Simulation summary

Formula & Space group & System & Method & Substitution energy [eV] \\
\hline
ZrHfCS & P3̄m1 & substitutional Te on the S site, 1 in 8 & DFT (r2SCAN) & 2.9 \\